DFT results

[optB88-vdW//rev-vdW-DF2] the reaction TiCl* + H* → Ti* + HCl* on Al-terminated γ-TiAl(110) (remark: this method puts whole depositions too far uphill): reaction energy E_rxn, non-interacting separate adsorbates = 2.58 eV
[a mean-field microkinetic model on optB88-vdW//rev-vdW-DF2 (worse than guessing on published processes)] thermally activated molybdenum ALD on (110)-oriented Mo with (η6-C6H5Me)2Mo in the first half-cycle and N₂H₄ in the second, doses: 10 Pa for 2 s then 100 Pa for 10 s, with 5 s purges (remark: this model missed its lab check; the model has no sink for the precursor's carbon, so any that stays limits growth; saturation is unsure, as dense layers rebuild the surface; no growth of Mo, with solid MoC favoured; that may be false, as this functional puts deposition too far uphill): net GPC (Mo, 400 °C) = 0.045 atoms/nm²
[HSE] cubic indium sesquioxide, aluminum incorporated on the indium sublattice, In position of site symmetry S₆, defect charge +2 (remark: rough, as an atom is too loosely held to be harmonic): on-site force constant of Al along the softest direction = 7.7 eV/Å², middle eigenvalue of the on-site force-constant matrix of Al = 19.2 eV/Å², on-site spring constant k_max of aluminum in the direction of greatest stiffness = 25.3 eV/Å²
[r2SCAN + Boltzmann transport with a constant mean free path] LaNi5P3 (Cmcm), r2SCAN structure, axes a < c < b (remark: this method missed its lab check): low-field ordinary Hall constant at 295 K for a field applied along the a direction (positive if hole-like) = 1.95 ×10⁻¹⁰ m³/C, ordinary Hall coefficient for B ∥ b and ωcτ ≪ 1 at 295 K (RH < 0 for electrons) = 0.475 ×10⁻¹⁰ m³/C, weak-field ordinary Hall constant at 295 K for a c-axis field (positive if hole-like) = 2.30 ×10⁻¹⁰ m³/C, ordinary RH at 295 K (low-field limit, directional average, negative if electron-like) = 1.57 ×10⁻¹⁰ m³/C